According to r2SCAN, Sc$_{4}$NSe$_{3}$ (Cmmm) has a mean Bader charge (Sc) of 1.62 e, a mean Bader charge (N) of -2.09 e and a mean Bader charge (Se) of -1.46 e.

At the r2SCAN level, DyMn6Ge6 (P6/mmm) shows an elastic constant (C11) of 266 GPa, an elastic constant (C12) of 64.9 GPa, an elastic constant (C13) of 56.8 GPa, an elastic constant (C33) of 319 GPa and an elastic constant (C44) of 83.7 GPa.

At the r2SCAN+U level, KFe(CO$_{3}$)$_{2}$ (R$\bar{3}$) shows a net moment of 0.00 μB per atom.

According to HSE06, CdNpO$_{4}$ (Cmmm) has a calculated band gap of 3.26 eV.

According to r2SCAN, BaMnAl$_{4}$ (Pmma) has a bulk modulus of 48 GPa.

According to r2SCAN, La$_{3}$PtCu$_{2}$In$_{3}$ (P$\bar{6}$2m) has a states at Fermi level with spin-orbit coupling of 0.65 per eV per atom.

According to HSE06, Sr$_{2}$CoRhO$_{5}$ (Cmc2$_{1}$) has a calculated least direct gap of 2.18 eV.

According to r2SCAN, La$_{2}$YGa (Cmcm) has a field gradient Vzz (La) of 9.96 ×10²¹ V/m², a field gradient's asymmetry (La) of 0.54, a quadrupole coupling size (La) of 49.6 MHz, a highest NQR line (La) of 10.3 MHz, a field gradient Vzz (Y) of 7.31 ×10²¹ V/m² and a field gradient's asymmetry (Y) of 0.01.

At the r2SCAN level, Ca$_{2}$Cu$_{3}$Ga$_{5}$ (P$\bar{4}$m2) shows an absorption of a small sphere in water (400 to 700 nm) of 13 μm²/μm³ and an absorption of a small sphere in water (700 to 1350 nm) of 4.1 μm²/μm³.

According to r2SCAN, Y$_{4}$ZnGe$_{3}$ (Pmm2) has a log moment slope with log volume of -2.27 and a hydrostatic bulk modulus of 79.3 GPa.

At the r2SCAN+U+rVV10 level, NiBr2 (R-3m) shows a mean Bader charge (Ni) of 1.01 e and a mean Bader charge (Br) of -0.50 e.

At the r2SCAN level, La$_{5}$Si$_{2}$Bi (I4/mcm) shows a resistivity times mean free path along worst axis of 39.8 ×10⁻¹⁶ Ω m² and a spin polarisation of current of 22 %.

At the r2SCAN level, CsCl-type TbTl shows an energy of formation of -0.47 eV per atom.

According to r2SCAN, La$_{3}$Ni$_{3}$Ge$_{2}$ (Cmcm) has a resistivity times mean free path along worst axis of 48.4 ×10⁻¹⁶ Ω m².

At the r2SCAN level, full-Heusler Fe$_{2}$NbAl (Fm$\bar{3}$m) shows a shear modulus of 148 GPa, a Young's modulus of 365 GPa, a Poisson ratio of 0.23, a density of 7.58 g/cm³, a hydrostatic bulk modulus of 227 GPa and a universal anisotropy index of 0.00.

At the r2SCAN level, Cu$_{3}$Ga (Pm$\bar{3}$m) shows a permittivity at 633 nm (ε1) of -9.3 and a permittivity at 633 nm (ε2) of 12.